BeGeAs2 [Pna21], (010) surface
functional: r²SCAN
specific surface energy: 0.8 J m-2

RhPO4 [Cmcm], (112) surface
functional: r²SCAN
specific surface energy: 1.3 J m-2

CaThSi2 (110) [C2/c]
functional: r²SCAN
specific surface energy: 0.9 J m-2

Sc15N17 [I4mm], (001) surface
functional: r2SCAN+rVV10
remark: may be polar
specific surface energy: 1.5 J m-2

Mg2Ir5ZnB2 (210) [P4/mbm]
functional: r²SCAN
specific surface energy: 2.1 J m-2

B2AsP [I-42d], (102) surface
functional: r2SCAN+rVV10
specific surface energy: 2.0 J m-2

Ni4Ge3Si (011) [P21/m], non-spin-polarized
functional: r2SCAN+rVV10
specific surface energy: 1.9 J m-2

PtZn3 (111) [Pm-3m]
functional: r²SCAN
specific surface energy: 1.0 J m-2